At the LDA level, a (110) slab of Ta-Mn-Al compound TaMn2Al (#225) (4.2 Å film) shows a net spin moment of 0.7 μB per atom.
According to LDA, the (11-20) surface of ScTlS2 (P63/mmc) (9.3 Å film) has an E_vac − E_VBM of 4.6 eV.
According to PW91, the (010) surface of CuZnS2 (Pmc21) (19.5 Å film) has a work function Φ of 5.7 eV.
According to PBE, N substituting for O in Ag2O (P42/nnm) (under -1.6% of biaxial strain in the (001) plane, 1 in 8) has a theoretical energy separation between the highest filled and lowest empty states of 0.000 eV.
At the PBEsol level, substitutional As on the Se site (As_Se) in Cd2SeTe (#156) (1 in 9) shows a ΔE_sub of 1.7 eV.
According to r2SCAN, SnSi5C3Ge3 (Cm) has an a of 18.76 angstrom, a unit cell dimension b of 3.545 angstrom, a unit-cell edge length c of 6.198 angstrom and a β (conventional cell) of 109.3 degrees.
At the r2SCAN level, the neutral Mo vacancy (V_Mo) (next to 2 Mo, 1 Se and 5 Te) in a sheet of WMo3Se2Te6 (24-atom cell) (remark: doubtful) shows a work function Φ of 5.2 eV.
At the PBE level, Sc2CO (#187) shows an a of 3.812 angstrom and a unit-cell edge length c of 4.513 angstrom.